Simulation summary

With DFT-r2SCAN, we obtain for oxygen vacancy in TaN(001)/amorphous SiO$_2$/TaN(001) capacitor stack with 4.0 nm⁻² of additional oxygen (site in the amorphous SiO$_2$ film with 2 Si bonds, 7.6 Å from the electrode's outermost plane at interface 1, 8.0×10¹³ cm⁻²) (remark: one site in one model) a defect charge state q at the Fermi level of the electrode of 0.00 e, a defect-induced gain in Bader electrons of the electrode of 0.01 and a shortest Si-Si distance across the vacancy of 2.56 angstrom.
Calculations on interstitial O in a stack of monoclinic HfO2(010) between TiN(001) electrodes (6.4 Å from the electrode's outer plane at interface 1, in the monoclinic HfO2, 9.4×10¹³ per cm²) with DFT-r2SCAN (remark: one site in one model; the defect moves or rebonds away from this site; includes another atom's leaving its site) yield a defect charge state q at the Fermi level of the electrode of -2 e, a defect-induced gain in Bader electrons of the electrode of -0.95, a Bader effective charge of the O atom (negative = electrons gained) of -1.33 e and a d(O–Hf), shortest bond of the O atom of 1.98 angstrom.